amorphous SiO2 with 4.1 OH groups/nm², C atom (in a molecule with no bond to the surface; bonded to 3 H and Ga; C-Ga 1.98 Å; one of 2 alike) of intact adsorbed GaMe3, areal coverage of 0.69 per square nanometer by PBEsol ΔSCF on r²SCAN+rVV10 geometries (remark: its lab check passed, but had no case like this; one small patch, and a learned potential made the glass; the surface is metastable, as it has a lower form) => core-level C 1s binding energy (from the vacuum level of the adsorbate-free surface, calibrated to one measured line) 289.16 eV
amorphous InGaZnO4 (cooled at 3 K/ps), O atom (bonded to 2 In and 2 Zn; 2.81 Å from the defect) at an O vacancy holding one H (charge -1; as H on metal; the missing O was bonded to 2 In and 1 Zn; nearest metals In at 1.8 Å, In at 1.8 Å, Zn at 2.0 Å, Ga at 3.0 Å and Ga at 3.4 Å) by r2SCAN (remark: such values missed their lab check; a learned potential made the glass; metals trap two of the electrons, and in HSE06 such forms are almost never as stable as charge +1) => quadrupole coupling C_Q of ¹⁷O 1.87 MHz, field-gradient asymmetry η 0.86
solid Ir(C6H10)(C5H5) (C6H10 has SMILES C=C(C)C(=C)C), molecular solid, P21/c, 4 f.u. per primitive cell, assumed isostructural with the cobalt analogue by rev-vdW-DF2 (remark: this method missed its lab check on differences between like compounds; probably too high, as the crystal has no thermal expansion or disorder) => sublimation entropy at 298 K and 1 bar 201 J/(mol K)
non-crystalline Si3N4 functionalized with NH2 at 4.3 groups/nm² and NH at 4.3 groups/nm², surface Si atom (bonded to 3 N, and to I of the adsorbate; 1.5 Å below the adsorbate-free surface's top heavy atom) beside reacted HfI4 (split into HfI3 (on N) and I (on Si)), areal coverage of 0.86 per square nanometer by r²SCAN ΔSCF on r²SCAN+rVV10 geometries (remark: its lab check passed, but had no case like this; one small patch, and a learned potential made the glass; the surface is metastable, as it has a lower form; other products may be lower) => core-level Si 2p3/2 binding energy (from the vacuum level of the adsorbate-free surface, calibrated to one measured line) 105.77 eV, core-level Si 2p3/2 binding-energy shift (relative to the substrate's own line) 0.54 eV, initial-state part of the Si 2p3/2 shift (relative to the substrate's own line) 0.85 eV, final-state (screening) part of the Si 2p3/2 shift (relative to the substrate's own line) -0.31 eV
the gas-phase dissociative electron attachment e⁻ + MoOFCl → MoOCl + F⁻ by CCSD(T)//ωB97X-D3(BJ) (remark: not checked against measurements; some of this molecule's thresholds have a large triples correction) => thermochemical threshold energy at 0 K 2.24 eV
polar orthorhombic HfO2 containing Ce on 12.5% of the cation sites in a planar arrangement, adjacent cation planes normal to the a axis being filled in turn, no applied stress, Hf28Ce4O64 supercell, polarization reversed uniformly by way of the tetragonal phase by r²SCAN+rVV10 (remark: the tetragonal structure is no minimum here, so the path may pass by others) => mean travel of the anions relative to the cations 0.564 Å, effective charge of an anion over its travel -1.92 e
monoclinic (P21/c) ZrO2 with Bi on 12.5% of the cation sites and compensating vacancies on 3.12% of the O sites, stress-free, one quasi-random Zr28Bi4O62 cell by r²SCAN+rVV10 (remark: the monoclinic phase is strongly distorted) => mean static permittivity (at fixed strain) 22.2, lowest principal static permittivity (at fixed strain) 18.4, middle principal static permittivity (at fixed strain) 22.8, highest principal static permittivity (at fixed strain) 25.5
amorphous In-Ga-Zn oxide (In:Ga:Zn = 2:1:2), O atom (bonded to 3 In and 1 Ga; 2.97 Å from the defect) at interstitial H (charge -1; as a hydroxyl; nearest metals Zn at 2.4 Å, In at 2.5 Å, Zn at 2.7 Å, Zn at 2.7 Å and In at 2.9 Å) by LAK on r²SCAN geometries (remark: such values missed their lab check; a learned potential made the glass; metals trap two of the electrons, and in HSE06 such forms are almost never as stable as charge +1; includes a lasting rearrangement of the glass) => quadrupole coupling C_Q of ¹⁷O 3.21 MHz
Ge(100)-(2×1) with one OH and one H on each dimer (OH all on the same side of the row) and adsorbed CO, molecularly adsorbed at 0.78 per nm² by r²SCAN+rVV10 (remark: at best metastable, as a reacted form is lower in r2SCAN+rVV10) => deformation energy of the surface 0.01 eV, deformation energy of the adsorbate 0.00 eV, interaction energy of the deformed adsorbate and surface -0.23 eV, nonlocal dispersion term of the adsorption energy -0.08 eV, zero-point energy change on adsorption 0.03 eV, highest harmonic wavenumber of the adsorbate 2209 cm-1
diamond cubic Si (Fd-3m), Gd on Si's site by HSE06 (remark: not converged with the cell's size; a charge may not be stable; unreliable, as a larger cell changes the relaxation energy greatly; not checked against measurements) => mean phonon energy (hole capture at charge -1) 25 meV
pre-reactive complex for CH3CH2OH + cyclo-(OSiH2OSiH2) → CH3CH2OSiH2OSiH2OH (gas phase), singlet; second reactant: a molecular model of a siloxane ring of two Si; surface modeled: silica by ωB97X-D3(BJ) => Si-O distance (bond that the reaction forms) 2.31 Å, Si-O Mayer bond order (bond that the reaction forms) 0.27
the gas-phase reaction SiMe2(OMe)2 + H2O → SiMe(OH)(OMe)2 + CH4 by r²SCAN-D4//PBE0-D3(BJ) (remark: not checked against measurements; the barrier from the reactants' complex may be much higher) => activation enthalpy at 298 K (one step, from separated reactants) 153.7 kJ/mol
amorphous mixed oxide of indium, gallium and zinc in the atomic proportions 3:1:2, Zn atom (neighbours O at 1.99, 2.05, 2.05 and 2.14 Å; H at 1.82 Å; nearest metal In at 2.74 Å; 1.82 Å from the defect) at interstitial H (charge -1; as H on metal; nearest metals Zn at 1.8 Å, In at 1.9 Å, In at 2.8 Å, Zn at 3.1 Å and Ga at 3.3 Å) by LAK on r²SCAN geometries (remark: such values missed their lab check; a learned potential made the glass; usually not the lowest form at this charge) => quadrupole coupling C_Q of ⁶⁷Zn -10.3 MHz, field-gradient asymmetry η 0.86
bare Cu(111), reaction AlHMe2 → AlMe2* + H* (AlHMe2 = hydridodimethylaluminium), 0.88 nm² cell, gas at 10 Pa by transition-state theory on optB88-vdW//r²SCAN+rVV10 (remark: r2SCAN+rVV10 missed its lab check on sticking probabilities; assumes that the H is carried off; no saddle was found) => log10 of the net rate per site in s⁻¹, ignoring competing reactions (150 °C) 4.5, log10 of the net rate per site in s⁻¹, ignoring competing reactions (250 °C) 4.5, log10 of the net rate per site in s⁻¹, ignoring competing reactions (350 °C) 4.4, log10 of the net rate per site in s⁻¹, ignoring competing reactions (450 °C) 4.4
SiN(CH3)2 on Si-terminated TiSi(210) (b < c < a setting) by rev-vdW-DF2 => shortest bond from adsorbate N to surface Ti 2.19 Å, shortest bond from adsorbate Si to surface Si 2.40 Å, shortest bond from adsorbate Si to surface Ti 2.58 Å, C-N bond length within the adsorbate 1.48 Å, N-Si bond length within the adsorbate 1.86 Å
transition state in the aqueous cleavage of the Ga-N bond of Ga(OH)2(H2O)-NHGa(OH)2(H2O) (a cluster model of GaN) by acid hydrolysis with H3O⁺, 3 further explicit waters, etchant at 1 mol/L, hydrolysis; at this point: Ga-N breaks by B3LYP-D4/C-PCM => Ga-N distance (bond to the leaving group) 3.108 Å, magnitude of the imaginary frequency 87 cm-1